Calculated properties

Within GGA-PBEsol, interstitial O at the Σ75 (3 -4 0)/(2 -11 10) 52.2° asymmetric grain boundary in CsCl-type NiAl (site no. 2 of 141 in order of increasing energy from a machine-learning potential, 0.81 solutes per nm²) (remark: not checked against measurements; may depend on the cell's size) is found to have a segregation energy relative to the most stable site in bulk NiAl (negative if bound) of -1.79 eV.